DFT results

Q: What does TASK give for monoclinic AuAl2S3I in Cm?
A: The reciprocal of the direction-averaged inverse hole effective mass is 1.664 mₑ.

Q: What does rVV10 give for monoclinic HfZrS2Se2 in Cm?
A: The cell volume per atom is 24.4 Å³/atom.